{"formula": "monoclinic RuRh2Co2Al5", "sg": "Cm, No. 8", "case": "substitutional Cd on the Al site (next to 6 Al, 3 Co, 4 Rh and 1 Ru), substituted fraction x = 1/15", "xc": "rVV10", "remark": "doubtful: it includes the strain energy of another functional's geometry", "energy of substitution [eV]": 2.61}
{"formula": "monoclinic In5Ga3P4As4", "sg": "Cm, No. 8", "case": "substitutional Ru on the Ga site (site 2 of 3), substituted fraction x = 1/6", "xc": "HISS", "computed maximum bandgap in the neighbourhood of the Fermi energy [eV]": 0.217, "computed gap between the highest occupied and lowest unoccupied levels [eV]": 0.000}
{"formula": "GdTe2", "sg": "P4/nmm", "case": "(100) surface, 4.4 Å film", "xc": "hybrid DFT (HSE06)", "remark": "doubtful: it includes the strain energy of another functional's geometry", "surface energy per unit area [J/m2]": 0.38}
{"formula": "tetragonal Pt2PdAl", "sg": "P4/mbm, No. 127", "case": "neutral Pd vacancy, 32-atom cell, μi = μi(pure element)", "xc": "PET-OMat-S (machine-learned potential)", "formation enthalpy [eV]": 1.47}